Computed values

When a primary Ga recoil in GaSb (space group F$\bar{4}$3m) (T = 0 K, 144 atoms, CN = 4 (Sb), initial velocity along [-1 -0.72 0.65], 11° off the PKA→bonded neighbor vector, impact parameter b = 0.5 Å to Sb 2.6 Å ahead) is calculated with r2SCAN molecular dynamics (remark: the pseudopotentials are a few % off in the closest collision), the largest single-atom E$_{kin}$ excluding the struck atom, following a recoil of 14.3 eV is 9.3 eV and the largest single-atom E$_{kin}$ excluding the struck atom, following a recoil of 15.7 eV is 10.2 eV.